We ran r2SCAN+rVV10//rev-vdW-DF2 on CH3CO on Al/Co-terminated CoAl(110) (remark: the same calculation in rev-vdW-DF2 missed its lab check; the slab's lower magnetic state isn't used) and found that its formation energy E_f with respect to gaseous CH4, H2O and H2 is 1.25 eV.
When COOH adsorbed on the Si-terminated Mo5Si3(110) surface is calculated with RPBE//rev-vdW-DF2 (remark: the same calculation in rev-vdW-DF2 missed its lab check), the formation energy E_f with respect to gaseous H2O, CH4 and H2 is 1.97 eV.
We ran RPBE//rev-vdW-DF2 on SiH2Cl adsorbed on Si-terminated t-WSi2(112) (remark: the same calculation in rev-vdW-DF2 missed its lab check) and found that its formation energy E_f with respect to gaseous SiH4, HCl and H2 is -1.20 eV.
When a-Ga2O3 with interstitial Cl (averaged across sites, EF at the CBM, relative to half the Cl2 energy) is calculated with HSE06 (relaxed in HSE06) (remark: a learned potential made the glass; not checked against measurements), the energy of formation for charge state -1 is -1.18 eV.
When one added water molecule (whole or as two hydroxyls) in amorphous InGaZnO4 of low density (5.24 g/cm³) (at a site beside a void where it rests at charge 0 as two hydroxyls, with O bonded to Ga at 1.97 Å, Zn at 2.06 Å, In at 2.42 Å, and O bonded to Ga at 1.96 Å, Ga at 1.98 Å, Fermi level at the conduction band minimum, against water vapour) is calculated with HSE06 (remark: a learned potential made the glass; not checked against measurements, and a related check on crystals missed; without dispersion; one site in one model), the energy of formation for charge state 0 is -1.14 eV.
When interstitial H2 in amorphous Ga-Zn-O (Ga:Zn = 1:1) (mean for sites next to voids, Fermi energy at the conduction band edge, with respect to gaseous H2) is calculated with HISS (remark: a learned potential made the glass; not checked against measurements), the E_form (molecular H2, charge 0) is 0.17 eV.
When As on Ga's site near the interface of Al2O3 on As-terminated In0.5Ga0.5As(001) (2.2 Å into the In0.5Ga0.5As from interface 2, the lower As-terminated (001) face of In0.5Ga0.5As against Al2O3, at a site bonded to 4 As, Fermi level at the VBM of In0.5Ga0.5As, against grey As and α-Ga) is calculated with HISS (remark: one site in one model; a hybrid's energy for a metal is a doubtful reference; not checked against measurements), the formation energy for a defect charge of +1 is 1.12 eV and the formation energy for a defect charge of 0 is 1.58 eV.
We ran optB88-vdW//rev-vdW-DF2 on Ti(N(CH3)2)2 adsorbed on Si-terminated C54-TiSi2(111) (remark: the same calculation in rev-vdW-DF2 missed its lab check) and found that its formation energy referenced to solid Ti and gas-phase CH4, NH3 and H2 is 1.10 eV.
When the CHCHCCHO/Ru(10-15) adsorption system is calculated with rev-vdW-DF2 (remark: this method missed its lab check), the formation energy E_f with respect to gaseous CH4, H2O and H2 is 3.12 eV.
We ran HSE06 (relaxed in HSE06) on F interstitial in amorphous In-Ga-Zn-O (In:Ga:Zn = 10:1:1) (fluoride site at q = -1, F–In bond lengths 2.03 and 2.08 Å, Fermi level at the CBM, referenced to ½F2) (remark: a learned potential made the glass; not checked against measurements; one site in one model) and found that its energy of formation for charge state -1 is -2.81 eV.
We ran RPBE//rev-vdW-DF2 on the CH2C(O)CHC(CH2)O/Mo(111) adsorption system (remark: the same calculation in rev-vdW-DF2 missed its lab check) and found that its formation energy E_f with respect to gaseous CH4, H2O and H2 is 5.08 eV.
We ran r2SCAN+rVV10//rev-vdW-DF2 on the CC(CF3)O/Rh(211) adsorption system (remark: the same calculation in rev-vdW-DF2 missed its lab check; the slab's lower magnetic state isn't used) and found that its formation energy relative to CH4(g), H2O(g), HF(g) and H2(g) is 4.63 eV.